| crystal | case | theory | remark | log10 of the rate of crossing the barrier in s⁻¹ (from the gas at 1 Torr, per free site, 25 °C) | log10 of the rate of crossing the barrier in s⁻¹ (from the gas at 1 Torr, per free site, 250 °C) | log10 of the rate of crossing the barrier in s⁻¹ (from the gas at 1 Torr, per free site, 600 °C) | log10 of the rate constant of crossing the barrier in s⁻¹ (from the adsorbed state, 25 °C) | log10 of the rate constant of crossing the barrier in s⁻¹ (from the adsorbed state, 250 °C) | log10 of the rate constant of crossing the barrier in s⁻¹ (from the adsorbed state, 600 °C) |
|---|---|---|---|---|---|---|---|---|---|
| (2×1)-reconstructed Si(100) surface with each dimer atom capped by a single F | etch step (*Si)2CF2 + HF(g) → (*Si)CHF2 + *SiF (HF breaking the C-Si back bond; once the site has reacted with 1 F2; C in place of the reacting Si atom), in-plane cell area of 1.18 nm² | transition-state theory on r2SCAN+rVV10 | this method missed its lab check on barriers | -25.3 | -13.1 | -6.6 | -21.1 | -6.7 | 0.9 |